DFT results

Butylphosphonic acid adsorbed on clean TiN (100) facet (1.16 nm² cell) was studied in r2SCAN+rVV10 (remark: the adsorbed molecule has all but reacted), where its shift in the slab cell's dipole moment caused by adsorption (positive end towards vacuum counted as positive) equals -0.07 e Å, its Δφ on adsorption equals 0.08 eV, its zero-point vibrational energy correction to E_ads equals 0.09 eV and its adsorption entropy from harmonic vibrational frequencies at 250 °C and 1 bar equals -246 J/(mol K).
A Sn atom (bonded to 3 Cu of the surface) of reacted SnI4 (split into I2Sn (on Cu) and 2 × I (on Cu)) on adsorbate-free Cu (111) facet (coverage 1.14 per nm²) was studied in RPBE ΔSCF on r2SCAN+rVV10 geometries (remark: not checked against measurements; other products may be lower), where its shift in Sn 3d5/2 core ionisation energy (binding energy plus adsorbate-free surface work function) relative to tin attached to 4 I in SnI4 gas equals -3.35 eV.
an isolated Si adatom on clean β-Si3N4(0001) was studied in HSE06+D3(BJ)//r2SCAN+rVV10 (remark: not checked against measurements; the adatom is metastable, as it's lower once it enters or rearranges the surface; the surface is metastable, as it has a lower form), where its adatom adsorption energy, E_ads = E(slab+atom) − E(slab) − E(atom) equals -4.926 eV.
The B_Ca defect in cubic CaF2 in Fm-3m, cubic was studied in HSE06 (remark: this method missed its lab check on levels), where its zero-phonon line energy E_ZPL for capture of a hole by the defect with charge -2 equals 8.40 eV, its d_FC (hole capture, initial charge state -2) equals 1.94 eV, its avg. phonon energy (h⁺ capture at q = -2) equals 78 meV, its lower limit of the Huang-Rhys parameter for hole capture at q = -2 equals 24.9, its classical nonradiative hole-trapping barrier (defect charge -2 before capture) equals 5.38 eV and its E_em (radiative h⁺ capture, initial charge -2) equals 6.46 eV.
Within r2SCAN+rVV10, a superlattice built from repeated rutile TiO2/GeO2 (001) bilayers (7 and 1 cation planes in turn, stress-free, space group C2/m) (remark: not checked against measurements) is found to have a Ge-site ECoN of 6, a largest deviation of Ge from its ideal lattice site of 0.00 angstrom and a largest deviation of O from its ideal lattice site of 0.06 angstrom.
Within r2SCAN+rVV10, R-type (parallel) bilayer InSe with the stacking sequence AbbA BccB (sites lettered from the bottom, anions in capitals, doped by two symmetric gates, carriers at 300 K, atoms held fixed) (remark: not checked against measurements) is found to have a n_1/n_tot (layers numbered from the bottom) at electron doping n_tot = 0.3×10¹³ cm⁻² of 0.49, a n_2/n_tot (layers numbered from the bottom) at electron doping n_tot = 0.3×10¹³ cm⁻² of 0.51, a n_1/n_tot (layers numbered from the bottom) at electron doping n_tot = 1×10¹³ cm⁻² of 0.49, a n_2/n_tot (layers numbered from the bottom) at electron doping n_tot = 1×10¹³ cm⁻² of 0.51, a n_1/n_tot (layers numbered from the bottom) at electron doping n_tot = 3×10¹³ cm⁻² of 0.49 and a n_2/n_tot (layers numbered from the bottom) at electron doping n_tot = 3×10¹³ cm⁻² of 0.51.
Li_Zn-Al_Zn in monoclinic InGaZnO4 in P2/m, monoclinic (Ga and Zn ordered in rows, charge 0) was studied in r2SCAN (remark: such values missed their lab check), where its O 1s initial-state CLS (binding-energy scale, perfect-crystal reference) of one atom at a distance of 1.3 Å from the defect centre equals 0.03 eV, its O 1s initial-state CLS (binding-energy scale, perfect-crystal reference) of one atom at a distance of 1.5 Å from the defect centre equals -0.05 eV, its oxygen 1s initial-state chemical shift in binding energy, referenced to the perfect lattice and averaged over the 2 atoms in the lower-valued of 2 distinct sets lying 2.7 Å from the centre of the defect equals -0.45 eV, its initial-state ΔE_B(O 1s) w.r.t. perfect crystal (avg. of 2 atoms at r = 2.7 Å from defect center, higher-valued of 2 site types at this r) equals 0.03 eV, its oxygen 1s initial-state core-level shift (CLS) in binding energy with respect to the pristine crystal, for the one atom with the lower value among 2 inequivalent types 3.3 Å from the center of the defect equals -0.51 eV and its initial-state O 1s core-level shift (CLS, binding-energy scale) from pristine bulk for one atom in the shell 3.3 Å from the defect center, higher in value of the shell's 2 site classes equals 0.02 eV.
An O atom (bonded to 3 Ga; 2.48 Å from the defect) at an O vacancy (charge +2; the missing O was bonded to 2 Ga; nearest metals Ga at 2.4 Å, Ga at 2.7 Å, Ga at 3.0 Å, Ga at 3.3 Å and Ga at 3.5 Å) in amorphous Ga2O3 (a-Ga2O3) was studied in r2SCAN (remark: such values missed their lab check; a learned potential made the glass), where its ¹⁷O C_Q equals 4.86 MHz and its quadrupolar asymmetry equals 0.32.
the gas-phase reaction cyclo[C(CH(CH3)2)CH2CH2C(CH3)CHCH] → cyclo[C(CH3)CH2CH2C(CHCH3)CHCH] + CH3 was studied in ωB97M-V//PBE0-D3(BJ), where its enthalpy change for the reaction at 298 K equals 284.9 kJ/mol.
Within r2SCAN-D4//ωB97X-D3(BJ), gaseous HfFCl3 (name: trichlorofluorohafnium) (remark: not checked against measurements) is found to have a vertical ionization energy of 11.35 eV, an adiabatic IP of 11.29 eV, an electron affinity at the fixed neutral geometry of 0.27 eV, an AEA of 0.99 eV and an anion vertical electron detachment energy (VEDE) of 2.38 eV.
Within HSE06, the Mn_i defect in alpha-GaN (in the lowest form on its migration path) (remark: a rival form or path lies close; the supercell may bias an open shell's anisotropy; not checked against measurements) is found to have a lowest eigenvalue of the elastic dipole tensor in charge state +2, with the Fermi level at the VBM (positive for lattice expansion) of 12.9 eV, an elastic dipole P_mid (intermediate eigenvalue, positive for outward expansion of the crystal), charge +2, E_F = VBM of 20.1 eV and a highest principal component of the elastic dipole tensor, P_max (charge state +2, Fermi level at the valence band maximum, positive for expansion of the host) of 20.1 eV.
A freestanding (100) thin film (t = 0.63 nm) of cubic Mo in Im-3m, cubic (4 atomic layers, with 10.1 F atoms/nm² adsorbed in an ordered layer on the top face, 300 K, current along [011]) was studied in RPBE on rescaled r2SCAN geometries (remark: not checked against measurements), where its width-normalised ballistic conductance for a chemical potential shift of -0.2 eV equals 8.29 G₀/nm, its width-normalised ballistic conductance for a chemical potential shift of -0.1 eV equals 7.01 G₀/nm, its width-normalised ballistic conductance for a chemical potential shift of +0.1 eV equals 6.72 G₀/nm and its width-normalised ballistic conductance for a chemical potential shift of +0.2 eV equals 7.07 G₀/nm.
One HCl molecule in amorphous sp²-bonded BN (at one cell's lowest site, centred 3.07 Å from the nearest atom of the undisturbed glass, closest contact H to N 1.77 Å) was studied in rev-vdW-DF2 on r2SCAN+rVV10 geometries (remark: not checked against measurements; the glass is a bond-switching model; for the intact gas, which may also react with the glass), where its E_sol (vs. free gas, < 0 if bound) equals -0.60 eV.
Within HSE06, the Y_Hf defect in monoclinic HfO2 in P2_1/c, monoclinic (charge 0, spin 1/2, about C1 symmetry, nucleus: O with 2 Hf at 2.14 to 2.16 Å and 1 Y at 2.37 Å, with the most spin) (remark: a lower, rearranged state exists) is found to have a principal component of A(¹⁷O) with the smallest absolute value of 74.4 MHz, a principal component of A(¹⁷O) with the second-largest magnitude of 74.9 MHz, an oxygen-17 hyperfine interaction tensor eigenvalue farthest from zero of -281 MHz and a core-polarization contribution to the ¹⁷O isotropic hyperfine coupling constant of 100 MHz.
Within PBEsol, the He_i defect in diamond-cubic Ge (in the lowest form on its migration path) (remark: the same calculation in r2SCAN missed its lab check) is found to have a principal value of the isotropic elastic dipole tensor, P, for q = 0 (positive = expansive) of 1.9 eV.
The reaction Sc* + 3 F* + 3 SiCl4(g) → Sc vacancy + ScCl3(g) + 3 SiFCl3(g) at a top Sc atom (originally bonded to 6 F) on sixfold-coordinated site on ScF3(100) (1.62 nm² cell) was studied in r2SCAN+rVV10 (remark: this method missed its lab check on which materials etch; includes a rearrangement of the surface; the vacancy's form may be peculiar to r2SCAN+rVV10), where its overall energy of reaction per atom etched equals 3.34 eV.
An In atom (bonded to 6 O at 2.09 to 2.32 Å) in amorphous 1:3:2 indium-gallium-zinc oxide (defect-free, quenched sample 3) was studied in LAK on r2SCAN geometries (remark: such values missed their lab check, which had only other elements; a learned potential made the glass), where its nuclear quadrupole interaction constant C_Q(¹¹⁵In) equals -142 MHz.
The reaction HfCp(NMe2)3 → C11H22HfN3* + H* (by C-H scission; HfCp(NMe2)3 = (cyclopentadienyl)tris(dimethylamido)hafnium) at a full inhibitor layer of hexafluoroacetylacetone (enol) (bound by Hhfac → C5HO2F6* + ½ H2; 2.0 per nm²) on bare (110) face of tungsten (1.48 nm² cell) was studied in r2SCAN+rVV10 (remark: not checked against measurements), where its E_TS − E(separated reactants) equals -0.56 eV, its barrier height measured from the adsorbed state equals 0.50 eV and its ΔE‡ shift of the TS level by the inhibitor (inhibited − uninhibited, best site on each) equals 2.65 eV.
Within r2SCAN, InGaZnO4 (R3m) with Ti on 25% of the In sites (3.1×10²¹ cm⁻³) (crystal with Ga and Zn in separate layers, periodic array of neutral dopants, at the undoped r2SCAN lattice, no spin-orbit coupling) (remark: not checked against measurements; dopant states pin the Fermi level, so the carrier count is an estimate) is found to have a doping-induced valence band edge shift (aligned at the host cores) of 0.021 eV, a VBM spectral weight of 98 %, a percentage contribution of titanium to the valence band maximum (VBM) of 0.1 %, a difference in valence band edge energy between spin channels (minority minus majority) of 0.000 eV, a CBM shift upon doping, with host-core alignment of 0.236 eV and a remaining spectral weight at the bottom of the conduction band of 91 %.
Within CCSD(T)//ωB97X-D3(BJ), the gas-phase oxidative addition MoCl4 + N2H4 → Mo(NH2)2Cl4 (remark: the same calculation in ωB97M-V missed its lab check on activation energies; its basis overbinds saddles with such heavy atoms, so the barrier is probably too low) is found to have an enthalpy of the transition state at 298 K relative to the separated reactants for step 2 of 2 on the triplet pathway of 40.2 kJ/mol.
Within RPBE//r2SCAN+rVV10, the etch step (*Si)(*SiH)2SiBr + HF(g) → (*Si)(*SiH)SiBrF + *SiH2 (HF breaking the Si-Si chain bond) on Si(110) with a monolayer of H (one on each outermost Si atom) (1.25 nm² cell) (remark: r2SCAN+rVV10 missed its lab check on barriers) is found to have a barrier height ΔE‡ above the adsorbed pre-reaction complex of 2.41 eV, a relative TS energy (separated reactants = 0) of 2.33 eV and an activation energy of the reverse reaction of 1.46 eV.
Within B2GP-PLYP-D3(BJ)//ωB97X-D3(BJ), gaseous CoCl(NH2) (name: amidochlorocobalt) (remark: not checked against measurements; an electronic state is unsure; spin-contaminated) is found to have an electron affinity at the fixed neutral geometry of 1.57 eV and an AEA of 1.62 eV.
Within r2SCAN+rVV10, one Cl2 molecule in amorphous SiOC (9 at.% C, no H, modeled as Si42C10O64) (at one cell's lowest site, centred 3.08 Å from the nearest atom of the undisturbed glass, closest contact Cl to O 2.71 Å, at rest) (remark: the glass is a bond-switching model; for the intact gas, which may also react with the glass) is found to have a highest harmonic frequency of the guest (host atoms fixed) of 530 1/cm, a rigid-host harmonic frequency ω of guest mode 2 (in descending order of frequency) of 120 1/cm, a 3rd highest harmonic frequency from the guest-only partial Hessian of 100 1/cm, a rigid-host harmonic frequency ω of guest mode 4 (in descending order of frequency) of 70 1/cm, a rigid-host harmonic frequency ω of guest mode 5 (in descending order of frequency) of 50 1/cm and a rigid-host harmonic frequency ω of guest mode 6 (in descending order of frequency) of 40 1/cm.
Within rev-vdW-DF2, atomic N adsorbed on bare C54-TiSi2(001) (coverage 0.64 per nm²) (remark: may include a relaxation of the slab itself; the thin slab distorts; the surface is metastable, as it has a lower form) is found to have a shortest interfacial N-Si bond, adsorbate N to substrate Si of 1.76 angstrom.
Within r2SCAN+rVV10, the Ni_i defect in zinc-blende AlSb (remark: a lower state may be missing) is found to have a number of unpaired electrons (q = +1) of 1, a number of unpaired electrons (q = 0) of 0.0, a number of unpaired electrons (q = -2) of 0.0 and a local magnetic moment on the Ni atom in charge state +1, within its PAW sphere of 0.43 Bohr magnetons.
the gas-phase reaction VCl3(NiPr2) → VCl3 + NiPr2 was studied in PBE0-D3(BJ) (remark: not checked against measurements), where its ΔH_diss(298 K) of the bond equals 262.8 kJ/mol and its molar reaction entropy Δ_rS_m at 298 K and 1 bar equals 204 J/(mol K).
Within HSE06, the Ag_i defect in α-quartz SiO2 (charge +2, spin 1/2, about C2 symmetry, nucleus: O with 2 Si at 1.69 Å and 1 Ag at 2.06 Å, 2.06 Å from the atom with the most spin, mean of 2 alike) is found to have an isotropic hyperfine parameter a for ¹⁷O of -41.7 MHz, a ¹⁷O anisotropic HFCC A_aniso (A∥ = A_iso + 2A_aniso) of -23.1 MHz, an e²qQ/h for ¹⁷O of 6.22 MHz, a η_EFG of 0.23, a net unpaired spin inside the atomic Voronoi polyhedron of 0.129 electrons and a s-projected spin magnetization within the atom's PAW sphere of 0.006 electrons.
Within r2SCAN on HSE06 geometries, the Cl_C defect in cubic diamond (C) (charge +1, spin 1, about C2v symmetry) is found to have a net unpaired spin on all carbon atoms combined of 1.71 electrons and a net unpaired spin on all chlorine atoms combined of 0.29 electrons.
a substrate-free ZrO2 film with a thickness of 6 cation layers, cut parallel to the (001) plane of the polar Pca21 crystal (polar axis c, with 1 × (O replaced by N on the positive face and O replaced by F on the negative face) per 27 Å² cell) was studied in one-shot HSE06 on r2SCAN+rVV10 orbitals and geometries (remark: this method missed its lab check; the k-mesh can miss a band edge), where its bulk-referenced ionization potential of the positively polarized surface equals 8.86 eV and its bulk-referenced ionization potential of the negatively polarized surface equals 8.36 eV.
Within HSE06, (Sc, Ta)-codoped t-ZrO2 (P42/nmc) with dopants on 6.25% and 6.25% of cation sites, respectively (stress-free, one quasi-random Zr28Sc2Ta2O64 cell) (remark: not checked against measurements) is found to have an ε_∞ (mean) of 4.73.
An H atom (neighbours Zn at 1.75 Å (which has 4 O), Zn at 1.90 Å (4 O); nearest O at 2.20 and 2.38 Å) with the most spin in its sphere at interstitial H (charge 0; as H on metal; nearest metals Zn at 1.7 Å, Zn at 1.9 Å, In at 2.7 Å, Ga at 3.1 Å and In at 3.3 Å) in amorphous 3:1:2 indium-gallium-zinc oxide was studied in HSE06 on r2SCAN geometries (remark: a learned potential made the glass; the structure isn't a minimum in HSE06; this form is never the stable one in HSE06), where its ¹H Fermi contact hyperfine coupling equals 899 MHz, its smallest-magnitude principal value of the ¹H hyperfine tensor equals 895 MHz, its intermediate-magnitude principal value of the ¹H hyperfine tensor equals 899 MHz and its A_max(¹H) (hyperfine principal value of largest magnitude) equals 902 MHz.
Within rev-vdW-DF2, the reaction Ni(iPr-dad)2(g) + 2 SiH3CH3(g) → NiSi2(s) + iPr-dad(g) + 5/3 CH3CHCH2(g) + CH2CCH2(g) + 2 HCN(g) + 6 H2(g) (iPr-dad: 1,4-diisopropyl-1,4-diazabutadiene) (remark: this method missed its lab check, putting depositions too far uphill) is found to have a reaction energy (electronic) of 6.46 eV, a ΔG at 200 °C with each gas at 1 bar of -0.63 eV, a ΔG at 300 °C with each gas at 1 bar of -1.88 eV and a ΔG at 400 °C with each gas at 1 bar of -3.14 eV.